Simulation summary

orthorhombic GaAl6P4As3 [Imm2], neutral As-on-P antisite (site 2 of 2), 28-atom cell by r2SCAN → average nearest-neighbor outward relaxation at the defect site 0.057 angstrom, maximum host-atom displacement 0.067 angstrom
AgPS4 [P-1], neutral Ag vacancy (site 2 of 2), 36-atom cell by r²SCAN+D3(BJ) → average nearest-neighbor outward relaxation at the defect site -0.214 angstrom, maximum host-atom displacement 1.100 angstrom
orthorhombic WInO4 [Cmmm], neutral W-site vacancy, 24-atom cell by r2SCAN → average nearest-neighbor outward relaxation at the defect site 0.174 angstrom, maximum host-atom displacement 0.222 angstrom
tetragonal Sr2CaSbBr3 [P4/mmm], neutral Ca-on-Sr antisite, 28-atom cell by r2SCAN → average nearest-neighbor outward relaxation at the defect site -0.066 angstrom, maximum host-atom displacement 0.070 angstrom
hexagonal NbCu2 [P63/mmc], neutral Cu-site vacancy (site 2 of 2), 36-atom cell by r2SCAN → average nearest-neighbor outward relaxation at the defect site -0.076 angstrom, maximum host-atom displacement 0.080 angstrom
OsCd2C6N6 [P-31m], neutral N vacancy, 30-atom cell by r2SCAN → average nearest-neighbor outward relaxation at the defect site -0.386 angstrom, maximum host-atom displacement 0.509 angstrom
monoclinic In7AlAs5Sb3 [Pm], neutral In-on-As antisite (site 3 of 5), 32-atom cell by r2SCAN → average nearest-neighbor outward relaxation at the defect site 0.119 angstrom, maximum host-atom displacement 0.156 angstrom
GeSi4C2 [Cm], neutral Si vacancy (site 7 of 8), 42-atom cell by r2SCAN → average nearest-neighbor outward relaxation at the defect site 0.472 angstrom, maximum host-atom displacement 1.520 angstrom
trigonal Sr3Fe2SnO9 [P-3], neutral O-site vacancy (next to 2 Fe), 45-atom cell by r2SCAN → average nearest-neighbor outward relaxation at the defect site 0.096 angstrom, maximum host-atom displacement 0.412 angstrom
tetragonal VPd2Au2 [I4/mmm], neutral Pd-site vacancy, 25-atom cell by r2SCAN → average nearest-neighbor outward relaxation at the defect site -0.027 angstrom, maximum host-atom displacement 0.132 angstrom
monoclinic Zn8S3Te5 [Pm], neutral Zn-site vacancy (site 1 of 8), 32-atom cell by r2SCAN → average nearest-neighbor outward relaxation at the defect site 0.033 angstrom, maximum host-atom displacement 0.251 angstrom
cubic K4Ta3NbO12 [Im-3m], neutral O-site vacancy (next to 2 Ta), 40-atom cell by r2SCAN → average nearest-neighbor outward relaxation at the defect site 0.066 angstrom, maximum host-atom displacement 0.068 angstrom
trigonal In6P5Sb [P3m1], neutral P-site vacancy (site 5 of 5), 36-atom cell by r2SCAN → average nearest-neighbor outward relaxation at the defect site -0.398 angstrom, maximum host-atom displacement 1.285 angstrom
RbKPdBr4 [Pmmm], neutral K-on-Rb antisite, 28-atom cell by r2SCAN → average nearest-neighbor outward relaxation at the defect site -0.059 angstrom, maximum host-atom displacement 0.065 angstrom
monoclinic In2GaP2As [Pm], neutral Ga-site vacancy (next to 1 As and 3 P), 24-atom cell by r2SCAN → average nearest-neighbor outward relaxation at the defect site -0.076 angstrom, maximum host-atom displacement 0.305 angstrom
monoclinic TiSiNbGe3 [C2], neutral Ge-site vacancy (next to 6 Ge, 2 Nb, 3 Si and 3 Ti), 36-atom cell by r2SCAN → average nearest-neighbor outward relaxation at the defect site -0.060 angstrom, maximum host-atom displacement 0.243 angstrom
tetragonal WPt14Pd [P4/mmm], neutral W-on-Pt antisite (site 2 of 5), 32-atom cell by r2SCAN → average nearest-neighbor outward relaxation at the defect site -0.062 angstrom, maximum host-atom displacement 0.071 angstrom
orthorhombic AgCu9 [Cmmm], neutral Ag-site vacancy, 50-atom cell by r2SCAN → average nearest-neighbor outward relaxation at the defect site -0.092 angstrom, maximum host-atom displacement 0.163 angstrom
tetragonal In2Se5 [I4/m], neutral In-site vacancy, 28-atom cell by r2SCAN → average nearest-neighbor outward relaxation at the defect site 0.085 angstrom, maximum host-atom displacement 0.302 angstrom
ScNi2Au [P4/mmm], neutral Au-on-Sc antisite, 32-atom cell by r2SCAN → average nearest-neighbor outward relaxation at the defect site 0.013 angstrom, maximum host-atom displacement 0.022 angstrom
orthorhombic W2SSe3 [Imm2], neutral Se-site vacancy (site 3 of 3), 24-atom cell by r²SCAN+rVV10 → average nearest-neighbor outward relaxation at the defect site -0.077 angstrom, maximum host-atom displacement 0.108 angstrom
hexagonal SrPd3Au2 [P6/mmm], neutral Sr-on-Au antisite, 36-atom cell by r2SCAN → average nearest-neighbor outward relaxation at the defect site 0.100 angstrom, maximum host-atom displacement 0.216 angstrom
tetragonal Sn2GeSi [I-42d], neutral Si-on-Ge antisite, 32-atom cell by r2SCAN → average nearest-neighbor outward relaxation at the defect site -0.030 angstrom, maximum host-atom displacement 0.030 angstrom
orthorhombic In2AlN2As [Imm2], neutral N-on-As antisite, 30-atom cell by r2SCAN → average nearest-neighbor outward relaxation at the defect site -0.348 angstrom, maximum host-atom displacement 0.380 angstrom
Cs2Tl3Br5 [C2/m], neutral Tl vacancy (6-fold site), 30-atom cell by r2SCAN → average nearest-neighbor outward relaxation at the defect site 0.183 angstrom, maximum host-atom displacement 0.404 angstrom
rhombohedral BaLa2RuO6 [R-3], neutral La-site vacancy, 40-atom cell by r2SCAN → average nearest-neighbor outward relaxation at the defect site 0.136 angstrom, maximum host-atom displacement 3.091 angstrom
tetragonal PdIn6 [P4/mmm], neutral In-site vacancy (site 2 of 3), 28-atom cell by r2SCAN → average nearest-neighbor outward relaxation at the defect site -0.112 angstrom, maximum host-atom displacement 0.254 angstrom
orthorhombic WMo3Se8 [Imm2], neutral W-on-Mo antisite (site 1 of 2), 24-atom cell by r²SCAN+rVV10 → average nearest-neighbor outward relaxation at the defect site 0.000 angstrom, maximum host-atom displacement 0.008 angstrom
orthorhombic La2PtAuZn4 [Amm2], neutral Pt-on-La antisite (next to 3 Au and 10 Zn), 32-atom cell by r2SCAN → average nearest-neighbor outward relaxation at the defect site -0.191 angstrom, maximum host-atom displacement 0.569 angstrom
triclinic SnSi8C [P1], neutral Si-site vacancy (site 7 of 8), 30-atom cell by r2SCAN → average nearest-neighbor outward relaxation at the defect site -0.145 angstrom, maximum host-atom displacement 0.462 angstrom
monoclinic Cd3HgSe2Te2 [Pm], neutral Hg-on-Cd antisite (site 3 of 3), 32-atom cell by r2SCAN → average nearest-neighbor outward relaxation at the defect site 0.012 angstrom, maximum host-atom displacement 0.025 angstrom
YSc2Pt9 [P4/mmm], neutral Sc vacancy, 24-atom cell by r2SCAN → average nearest-neighbor outward relaxation at the defect site -0.050 angstrom, maximum host-atom displacement 0.107 angstrom